Calculated properties

With r2SCAN, we obtain for a sodium–vacancy defect pair (Na_Cd–V_Cd) in zinc-blende CdTe (charge -1, atom: Te with 1 Te at 2.79 Å, 2 Cd at 2.91 Å and 1 Na at 3.08 Å, 2.4 Å from the defect) a ground-state Bader charge of Te of -0.39 e and a change in Te Bader charge relative to the perfect crystal of 0.22 e.